Compound; Symmetry; Case; Functional; Result
NiMoO3; P1, No. 1; -; r2SCAN+U; "largest local moment 1.64 μ_B; saturation magnetization 0.00 T; ferromagnetic stabilization energy relative to the lowest competing magnetic order -32 meV per magnetic atom"
CoMnO2(BO3); C2, No. 5; -; r2SCAN+U; "ρ 5.05 g/cm^3; decomposition energy ΔE_d (compound minus competing phases) 35 meV/atom"
Cu5MgO8; P-1, No. 2; -; r²SCAN; "largest local moment 0.48 μ_B; saturation magnetization 0.00 T; ferromagnetic stabilization energy relative to the lowest competing magnetic order -17 meV per magnetic atom"
Sc11TiCo7B16; P6/mmm, No. 191; -; r²SCAN; formation energy -0.64 eV/atom
Li4NbO5; P1, No. 1; -; HSE; calculated E_g (direct) 5.37 eV
Li6O2(O2); C2/m, No. 12; -; r²SCAN; "decomposition energy ΔE_d (compound minus competing phases) 55 meV/atom; E_coh 3.83 eV/atom"
triclinic NiV2O6; -; -; r2SCAN+U; "stabilisation energy of spiral magnetic order with respect to the lowest-energy collinear order 0.0 meV per magnetic atom; canting angle from collinear alignment of the spin spiral's closest spins that rotate relative to each other 0.00 deg; spin-spiral rotation angle per unit length 0 ° per nm"
AlZrMoS5; I-4m2, No. 119; -; r2SCAN+rVV10; calculated bandgap energy 0.00 eV
Cu4MgO3; P-4m2, No. 115; -; r²SCAN; "ρ 6.29 g/cm^3; decomposition energy ΔE_d (compound minus competing phases) 119 meV/atom; E_coh 4.24 eV/atom; N(E_F) 0.20 per eV per atom"
Mg2(BO3)(OH); Ama2; -; r2SCAN+rVV10; net spin moment 0.00 μB/atom
Y4FeAs4O; P21/m, No. 11; -; r2SCAN+rVV10; "largest local moment 3.12 μ_B; saturation magnetization 0.00 T; absolute spin polarisation at the Fermi level 0.00 %; ferromagnetic stabilization energy relative to the lowest competing magnetic order -150 meV per magnetic atom"
Sn2GeSi; P21/m; -; r²SCAN; decomposition energy ΔE_d (compound minus competing phases) 34 meV/atom
Sr2AgCdSnBi; P3m1; (01-13) surface; r2SCAN+rVV10; specific surface energy 0.82 J/m^2
La3RuIn; Pnma, No. 62; -; r²SCAN; formation energy -0.43 eV/atom
Mg4CdS5; I-4m2; -; HSE; calculated E_g (direct) 3.74 eV
YAu3O6; P21/c; -; r²SCAN; mean atomic volume 13.1 Å^3/atom
ilmenite AgSbO3; R-3, No. 148; -; r²SCAN; formation energy -1.13 eV/atom
Ag2CuSbO4; P1; -; r2SCAN+rVV10; mean atomic volume 13.1 Å^3/atom
CdZnTe2; P-4m2; light: sun, lifetime: 1, gap: HSE06, bands: semilocal; AMSET (on r2SCAN's bands); "μ_n in the cell 639.9 cm²/(V s); hole mobility μ_p in the solar cell 66.8 cm²/(V s)"
PaSn; Immm, No. 71; -; r2SCAN+rVV10; mean atomic volume 30.2 Å^3/atom
Mg2CoO4; P4122; -; HSE; "calculated E_g (direct) 3.19 eV; ρ 4.09 g/cm^3; decomposition energy ΔE_d (compound minus competing phases) 94 meV/atom"
V2OCl4; C2/m; -; r2SCAN+U+rVV10; "largest local moment 1.43 μ_B; saturation magnetization 0.00 T; ferromagnetic stabilization energy relative to the lowest competing magnetic order -3 meV per magnetic atom"
NdHfAl2; Pbcm; -; r²SCAN; mean atomic volume 23.2 Å^3/atom
FeRu; P63/mmc, No. 194; (10-10) surface; r²SCAN; work function Φ 4.52 eV
ZnZrTe3; Pnma; -; r2SCAN+rVV10; net spin moment 0.00 μB/atom
Sr2TaP2; C2/m; -; r²SCAN; "largest local moment 0.19 μ_B; saturation magnetization 0.00 T; absolute spin polarisation at the Fermi level 0.00 %; ferromagnetic stabilization energy relative to the lowest competing magnetic order -4 meV per magnetic atom"
In2Ga4O9; P-3c1; -; r²SCAN; bulk modulus 211 GPa
CaCuAs; P63/mmc; -; HSE06 under pressure (with r2SCAN's cells and pressures); HSE06 minimum direct gap deformation potential dE_g^dir/d ln V -5.32 eV
Sc2Hf2Mn6NiAl; P-3m1, No. 164; -; r²SCAN; formation energy -0.24 eV/atom
CaZnSn2; P21, No. 4; -; r²SCAN; "ρ 5.36 g/cm^3; decomposition energy ΔE_d (compound minus competing phases) 62 meV/atom; E_coh 2.90 eV/atom; N(E_F) 0.03 per eV per atom"
Sr3SnOS4; Cm, No. 8; -; r²SCAN; mean atomic volume 25.1 Å^3/atom
CaCu3O4; Pm-3n, No. 223; -; r2SCAN+U; energy by which the lowest altermagnetic ordering is favored over its best non-AM competitor -18.3 meV per magnetic atom